formula & space group & case & functional & remark & result \\
\hline
wurtzite AlN & P63mc & S on N's site next to a vacancy of N, charge -2, atom: S with 4 Al at 2.20 to 2.34 Å, part of the defect & HSE06 ΔSCF on r2SCAN geometries & such values missed their lab check, which had only other elements & S 2p core-level shift with respect to S_N in the +1 charge state -1.78 eV \\
hexagonal lanthana & - & C$_{La}$, net spin 0 μB at charge -1 and 1 μB at charge -2, in a metastable form at charge -1 & DD-r2SCAN & it has rearranged away from the named sites; one charge is never the lowest (negative U); the same atoms are lower as another defect; the host also self-traps holes; such values missed their lab check & emission bandwidth at 0 K for hole capture by a center of charge -2 0.56 eV \\
wurtzite gallium nitride & P6$_3$mc & Ca$_{Ga}$–Ge$_{Ga}$ complex, charge 0, atom: Ca with 4 N at 2.22 to 2.25 Å, part of the defect & r2SCAN meta-GGA & - & ground-state Bader charge of Ca 1.43 e \\
the reaction chd* → cyclo[CH2CHCHCHCHCH]* + H* on Ru(0001) precovered with 2.9 PF3 per nm² & - & 1.02 nm² cell, chd: 1,3-cyclohexadiene & optB88-vdW//rev-vdW-DF2 & the same calculation in rev-vdW-DF2 missed its lab check on clean surfaces' barriers; any barrier to entering the layer is left out & transition-state level on the energy profile, with the gas-phase reactant as zero -2.18 eV \\
β-Si$_3$N$_4$(10$\bar{1}$0) with NH$_2$ and NH coverages of 4.5 and 4.5 nm⁻² & - & band of the Si-N stretch of NH2 bonded to Si (2 modes per cell) at the reacting site before the step N-H* + SiMe3(NMe2) → N-SiMe3* + HNMe2, 1.3 nm² cell & DFT (PBEsol) & not checked against measurements; rough, from few k-points & I$_{IR}$ per cell (in-plane, x + y) 11 km/mol \\
non-crystalline SiCN hydrogenated to 21 at.% H (cell formula Si$_{46}$N$_{32}$C$_{26}$H$_{28}$) & - & reaction Si-H + HBr → Si-Br + H2 of one molecule with one Si-H bond, at one 1.49 Å bond picked for a low product, with the attacked Si bonded to 1 H, 2 N and 1 C, and the leaving H to 1 Si, with the molecule beside it, before it reacts & r2SCAN+rVV10 & the glass is a bond-switching model & Bader charge on the attacked Si atom 2.87 e; q$_{Bader}$(leaving H) -0.64 e; atoms-in-molecules (AIM) net charge of the molecule's bromine -0.23 e; partial charge (Bader) on the transferred H 0.17 e \\
O on C's site with added H near the interface of nitrided SiO2 on the polar faces of 4H-SiC & - & 6.8 Å into the 4H-SiC from interface 1, the Si face, (0001), of 4H-SiC against nitrided SiO2 & HISS & one site in one model; the passivant doesn't stay bonded at the defect; not checked against measurements & reaction energy ΔE for passivation with H$_2$ molecules as the atom reservoir (ΔE < 0 if exothermic, E$_F$ at midgap in 4H-SiC) 0.48 eV \\
dissociation of adsorbed SiH$_2$I$_2$ into SiH$_2$I* and I* on Si-terminated WSi$_2$(112) (tetragonal phase) bearing 4.8 CH$_3$ per nm² & - & 1.24 nm² cell & harmonic transition-state theory on rev-vdW-DF2 & this method missed its lab check on clean surfaces' barriers; the barrier may be too high, as the path starts above the reactants' lowest state; the surface itself rearranges; the layer rearranges into a higher form than its reference, and a lower one may exist & log10 of the forward rate constant in s⁻¹ at 200 °C -0.9; log10 of the forward rate constant in s⁻¹ at 300 °C 1.3; log10 of the forward rate constant in s⁻¹ at 400 °C 2.9; log10 of the reactive sticking coefficient at 300 °C, neglecting site blocking by the layer -13.0 \\
B1-phase ZnO with In occupying 12.5% of the cation sites and 6.25% of the cation sites vacant for charge compensation & - & stress-free, one quasi-random Zn39In6O48 cell & DFT-LDA & the same calculation in r2SCAN+rVV10 missed its lab check & total energy relative to the wurtzite structure 92.5 meV per formula unit \\
non-crystalline In–Ga–Zn oxide with [In]:[Ga]:[Zn] = 5:1:3 & - & O atom (neighbours Zn at 1.90 Å (which has 4 O), In at 2.07 Å (5 O), In at 2.11 Å (5 O); 2.89 Å from the defect) at an O vacancy (charge +2; the missing O was bonded to 3 In and 1 Zn; nearest metals Zn at 2.1 Å, In at 2.5 Å, In at 2.6 Å, In at 2.8 Å and Zn at 3.1 Å), 1 eV broadening, energy scale calibrated to ZnO's measured peak & r2SCAN with a full core hole & such values missed their lab check; a learned potential made the glass; includes a lasting rearrangement of the glass & rising-edge energy at 0.25 Mb in the O K-edge absorption spectrum 531.07 eV; E$_{centroid}$ (O K-edge XAS, 528–548 eV) 538.58 eV; O K-edge XAS peak position (1st of 6 peaks) 532.4 eV; absorption peak position E$_{peak}$ at the O K edge (peak 2 of 6) 535.0 eV; O K-edge absorption peak energy (3rd of 6 peaks) 537.3 eV; O K-edge NEXAFS peak position (4th of 6) 538.9 eV \\
non-crystalline In–Ga–Zn oxide with [In]:[Ga]:[Zn] = 2:3:1 & - & O atom (bonded to 1 In, 2 Ga and 1 Zn; to 1 In, 1 Ga and 1 Zn without the defect; 3.16 Å from the defect) at interstitial H (charge -1; as a hydroxyl; nearest metals Ga at 2.4 Å, Zn at 2.6 Å, In at 2.8 Å, Ga at 3.0 Å and Ga at 3.1 Å) & LAK on r2SCAN geometries & such values missed their lab check; a learned potential made the glass; metals trap two of the electrons, and in HSE06 such forms are almost never as stable as charge +1; includes a lasting rearrangement of the glass & ¹⁷O quadrupole coupling C_Q (eQV_zz/h) 3.08 MHz \\
bare θ-TaN(0001), ending in Ta & - & C atom (in C3H7O; bonded to H, O and 2 C) of reacted iPrOH (split into C3H7O (on Ta) and H (on Ta)), coverage 1.12 per nm² & RPBE ΔSCF on r2SCAN+rVV10 geometries & its lab check passed, but had no case like this; the surface is metastable, as it has a lower form; other products may be lower & C 1s core-level binding energy relative to E$_F$ (calibrated against one experimental peak) 286.51 eV \\
polar orthorhombic (Pca21) ZrO$_2$ with In on 6.25% of the cation sites and compensating vacancies on 1.56% of the O sites & - & (111) film at +2% biaxial strain, one quasi-random Zr30In2O63 cell, uniform polarization reversal with oxygen crossing the cation planes, through Pbcm & r2SCAN+rVV10 & not checked against measurements & barrier height for polarization switching 167.5 meV per formula unit; energy difference between the reversed and initial states at fixed dopant positions 12.6 meV per formula unit; P$_s$ = ΔP/2 along the c axis 71.3 μC cm⁻²; OOP spontaneous polarization 40.6 μC cm⁻² \\
non-crystalline In–Ga–Zn oxide with [In]:[Ga]:[Zn] = 1:3:2 & - & O atom (of a hydroxyl; neighbours Ga at 1.88 Å (which has 5 O), In at 2.59 Å (6 O); H at 0.968 Å; 0.97 Å from the defect) at interstitial H (charge +1; as a hydroxyl; nearest metals Ga at 2.4 Å, Zn at 2.6 Å, In at 3.0 Å, Ga at 3.1 Å and Zn at 3.3 Å) & r2SCAN ΔSCF & a learned potential made the glass; without the cell's charged background, about 0.2 eV higher per unit of positive charge & O 1s XPS binding energy shift vs. the mean over O atoms in the defect-free film 1.07 eV \\
amorphous Ga-Zn-O with Ga:Zn = 1:1 & - & O atom (bonded to 2 Ga and 1 Zn at 1.85 to 1.92 Å), defect-free, quenched sample 4 & r2SCAN meta-GGA & such values missed their lab check; a learned potential made the glass & ¹⁷O quadrupole coupling C_Q (eQV_zz/h) 5.93 MHz; asymmetry η$_Q$ of the quadrupole coupling tensor 0.03 \\
amorphous Ga-Zn-O with Ga:Zn = 1:5 & - & Zn atom (bonded to 4 O; 3.51 Å from the defect) at an O vacancy holding one H (charge +1; as H on metal; the missing O was bonded to 1 Ga and 3 Zn; nearest metals Ga at 1.8 Å, Zn at 2.1 Å, Zn at 2.6 Å, Zn at 2.8 Å and Ga at 3.2 Å) & HSE06 on r2SCAN geometries & such values missed their lab check; a learned potential made the glass & C_Q(⁶⁷Zn) 23.8 MHz \\